Computed values

SiH₂Cl₂(ads) on TiSi(210) (Si-term., b < c < a) by detailed balance with unit sticking on rev-vdW-DF2 (remark: this method missed its lab check on binding energies) => log10 k_des(200 °C) in s⁻¹ 1.3, log10 k_des(300 °C) in s⁻¹ 4.0, log10 k_des(400 °C) in s⁻¹ 5.9
rutile TiO2 with 1 Be for Ti and 2 F for O in 8 formula units, lowest arrangement found, stress-free, space group Cm, the ideal rutile cell's axes a ≤ b, single domain at 0 K and fixed strain by DFT-LDA (remark: the same calculation in r2SCAN+rVV10 missed its lab check; the cell is polar, so this may be a frozen ferroelectric's response; undoped rutile TiO2 comes out much too soft) => effective k value along c over ±1 MV/cm 83.1, change in c-axis polarization from 0 to 1 MV/cm 7.27 μC cm⁻², energy storage density at 1 MV/cm along c 3.59 J/cm³
(101)-oriented alpha-cristobalite SiO₂ with 4.9 Q3 Si-OH surface sites per nm², band of the Hf-O stretch of OH bonded to Hf (mixed with the bend of OH bonded to Hf; the 2nd highest in wavenumber of 3 such; one mode per cell) at the reacting site before the step Hf-O-H* + SiCl4 → Hf-O-SiCl3* + HCl (earlier: HfCl4 binds at O-H and loses Cl as HCl, then H2O replaces the grafted group's Cl with OH, releasing HCl (three times)), 1.6 nm² surface cell by GGA-PBEsol (remark: such values missed their lab check in r2SCAN+rVV10; less sure, as it couples to atoms that were held) => vibrational frequency in the harmonic approximation 617 cm^-1
gaseous AlCl2(NH3)⁺, singlet, cation of: amminedichloroaluminium by ωB97X-D3(BJ) => Al–Cl interatomic distance (central atom to ligand) 2.028 Å, Al–N distance 1.955 Å, θ(Cl–Al–Cl) 138 degrees, Cl–Al–N valence angle 111 degrees
hydroxylated β-Ga₂O₃(010) slab with initial terminal and bridging OH densities of 5.8 and 5.8 nm⁻², respectively, and Cl in place of 5.8 OH per nm², 1.37 nm² supercell by r2SCAN+rVV10 (remark: from a provisional projection) => ICOHP_avg,before of retained Ga–O back bonds for surface Ga that ends up bonded to 1 added Cl -5.33 eV, post-modification mean ICOHP of surviving back bonds to O at surface Ga bonded to 1 added Cl -5.37 eV
non-crystalline In–Ga–Zn oxide with [In]:[Ga]:[Zn] = 5:1:3, Zn atom (with a share of the trapped electrons; neighbours O at 1.93, 2.13 and 2.35 Å; nearest metal In at 2.79 Å; 1.62 Å from the defect) at an O vacancy (charge 0; the missing O was bonded to 3 In and 1 Zn; nearest metals Zn at 1.6 Å, In at 2.0 Å, In at 2.2 Å, In at 2.4 Å and In at 3.6 Å) by r²SCAN (remark: a learned potential made the glass; it may ionize in a larger cell) => excess s-electron population in the atomic sphere over that of the same atom in the absence of the defect 0.05
Cu₂O(100) slab with 5.6 bridge-bonded OH per nm² (native Cu oxide model), reaction O-H* + RuCpEt(CO)2 → O-RuEt(CO)2* + CpH (RuCpEt(CO)2 = dicarbonyl(cyclopentadienyl)(ethyl)ruthenium), surface cell area 1.43 nm² by r2SCAN+rVV10 (remark: this method missed its lab check on barriers; a higher saddle may lie on the way) => energy barrier with respect to the adsorbed state 1.31 eV, ΔE‡ relative to the separated reactants 0.47 eV
isolated B⁰–Rb⁰ atom pair, lowest state found, impact parameter b = 0, vs. Ecm by scalar-relativistic r2SCAN (remark: not checked against measurements) => classical turning point at 1000 eV 0.3687 Å, classical turning point at 3000 eV 0.221 Å
IGZO (InGaZnO₄) in P2/m, no. 10, Si-N pair (Si_Ga–N_O), Ga and Zn ordered in rows, charge +2, C1 symmetry, atom: the defect's N, with 1 O, 1 Si, 1 Ga and 1 Zn as neighbours by r²SCAN => single-atom spring constant k_max along the stiffest direction with all other atoms clamped 29.3 eV/Å², second-largest eigenvalue of the single-atom Hessian (all other atoms frozen) 14.3 eV/Å², on-site force constant along the softest direction (all other atoms fixed) 12.6 eV/Å²
a 6-atom Ag cluster on Si(100)-(2×1), with one H on each dimer atom, lowest form found, unreacted with the surface by r2SCAN+rVV10 (remark: this method missed its lab check; rests on an intact structure that is metastable against reacting with the surface) => binding energy per atom relative to isolated adatoms (positive = bound) 0.70 eV, detachment energy of one atom to an isolated adatom 0.80 eV, energy per atom relative to the bulk metal 1.28 eV, average energy per atom needed to remove all atoms of the cluster from the surface to vacuum as free atoms 1.89 eV, energy to split into supported clusters of 4 and 2 atoms 0.92 eV, energy to split into supported clusters of 3 and 3 atoms 1.48 eV
H interstitial in amorphous In-Ga-Zn-O (In:Ga:Zn = 5:1:6), mean across sites by HSE06 (relaxed in HSE06) (remark: a learned potential made the glass; not checked against measurements; leaves out levels buried in the valence band, so may be too shallow; some of its traps are shallow in r2SCAN, and may ionise in a larger cell) => filled Kohn-Sham defect level relative to the conduction band minimum (charge -1, as a hydroxyl beside two trapped electrons) -0.81 eV
bare NiAl(110), surface Al atom (bonded to 6 Ni and 3 Al, and to Cl of the adsorbate; 0.2 Å above the adsorbate-free surface's top heavy atom; one of 4 alike) beside reacted SnCl4 (split into Cl3Sn (on Al and Ni) and Cl (on Al and Ni)), coverage 1.08 per nm² by r2SCAN ΔSCF on r2SCAN+rVV10 geometries (remark: its lab check passed, but had no case like this; other products may be lower) => ΔBE(Al 2p3/2) vs. the substrate peak 0.38 eV, initial-state term of ΔEB(Al 2p3/2) relative to the substrate line 0.46 eV, final-state term of ΔEB(Al 2p3/2) relative to the substrate peak -0.08 eV
Σ7 (321)[-111] symmetric tilt grain boundary in rock-salt TiC by GGA-PBEsol (remark: not checked against measurements) => grain boundary energy 2.500 J m⁻²
aqueous H₂O + Si(OH)₃(NHSi(OH)₃) reaction that gives Si(OH)₃(NH₂) + Si(OH)₄, 1 M undissociated species in pure water, implicit solvent only by PBE0-D3(BJ)/SMD//B3LYP-D4 (remark: checked against only a few measurements) => ΔrG(25 °C) -37.3 kJ/mol
AsF₂⁻ formation by electron attachment to gas-phase AsOF₂ with loss of a neutral oxygen atom by PBE0-D3(BJ)//ωB97X-D3(BJ) (remark: not checked against measurements) => thermodynamic threshold (T = 0 K) 2.29 eV
RuAl(110) surface carrying 4.0 adsorbed nitrogen atoms per nm², with no adsorbates beforehand, 1.00 nm² supercell by r2SCAN+rVV10 (remark: r2SCAN+rVV10's magnetism here may be an artefact) => mean Bader charge before modification of surface Ru bonded to 1 N of the added atoms -1.83 e, mean Bader charge of surface Ru bonded to 1 added N, after modification -1.21 e, mean d(Ru–Al) of intact back bonds, pre-modification, surface Ru receiving 1 added N 2.577 Å, mean Ru–Al back-bond length after modification, intact back bonds of surface Ru bonded to 1 added N 2.615 Å
gaseous SrMe⁻, singlet, anion of: methylstrontium by ωB97X-D3(BJ) => E_ZPE 0.856 eV, lowest harmonic vibrational frequency 261 cm^-1, highest normal-mode frequency (harmonic) 3005 cm^-1
clean tungsten (110) surface, reaction AlMe3 → C3H8Al* + H* (by C-H scission; AlMe3 = trimethylaluminium), 1.13 nm² surface unit cell, gas-phase pressure of 10 Pa by transition-state theory on rev-vdW-DF2//r2SCAN+rVV10 (remark: this method missed its lab check on sticking probabilities; a lower path may exist; with estimated vibrations) => Arrhenius activation energy at 250 °C, relative to the adsorbed state 0.40 eV, log10(k/s⁻¹) from the adsorbed state at 250 °C 9.8, log10(k_−1/s⁻¹) for the reverse step at 250 °C 3.9, decadic logarithm of the reaction probability per incident molecule at 250 °C 0.0
shorted capacitor of (0001)-oriented wurtzite-type Al₀.₆₇Sc₀.₃₃N with (001)-oriented, RuO₂-terminated SrRuO₃ electrodes, 8 cation planes thick, ordered alloy with zigzag chains of the rarer cation, cubic perovskite SrRuO3 strained to fit the film, single domain, at the interface that the polarization points toward by r2SCAN+rVV10 (remark: not checked against measurements; the electrode is strained by up to 6.2%; an electrode reconstructed; an interface reacted) => area-normalised count of contacts from film scandium to electrode ruthenium 7.2 per nm², shortest Sc(film)–Ru(electrode) distance 2.62 Å, interatomic distance averaged over Sc(film)···Ru(electrode) contacts 2.95 Å, area-normalised count of contacts from film nitrogen to electrode strontium 2.4 per nm², shortest N(film)–Sr(electrode) distance 2.96 Å, interatomic distance averaged over N(film)···Sr(electrode) contacts 3.03 Å
gas-phase dissociative electron attachment e⁻ + C3H8 → nPr⁻ + H, parent molecule: propane by PBE0-D3(BJ)//ωB97X-D3(BJ) (remark: not checked against measurements) => thermodynamic threshold (T = 0 K) 4.32 eV
polar orthorhombic (Pca21) Hf₀.₅Zr₀.₅O₂ with Gd on 12.5% of the cation sites and Ta on 12.5% of the cation sites, zero external stress, one Hf₁₂Zr₁₂Gd₄Ta₄O₆₄ SQS supercell, one domain, index 1 for the long axis and 3 for the polar axis, pointing along P relative to fluorite by r²SCAN (remark: not checked against measurements) => stiffness tensor element c44 84 GPa, stiffness tensor element c55 73 GPa, stiffness tensor element c66 115 GPa
aluminum (Al) in Fm3̄m, no. 225, shear plane (111), shear direction [112̄], constant isotropic confining pressure 4 GPa, all other stresses relaxed, stress and strain zeroed after pressurization by r²SCAN (remark: past the first instability in r2SCAN) => change in volume when sheared to 17.5% strain 1.3 %, change in volume when sheared to 21% strain 1.6 %, change in volume when sheared to 24.5% strain 1.9 %
surface-hydroxylated hexagonal La₂O₃(0001) with a rearranged, OH-bearing structure, after adsorption of 3.3 × 10¹⁴ HF molecules/cm², 1.20 nm² supercell by r2SCAN+rVV10 (remark: a rebuilt layer, which a real surface needn't reach; from a provisional projection) => ICOHP_avg,before of retained O–La back bonds for surface O that ends up bonded to 1 added H -2.97 eV, post-modification mean ICOHP of surviving back bonds to La at surface O bonded to 1 added H -2.32 eV
gaseous SnBrI2⁺, cation of: bromodiiodotin by ωB97M-V//ωB97X-D3(BJ) => ground-state spin multiplicity (2S + 1) 1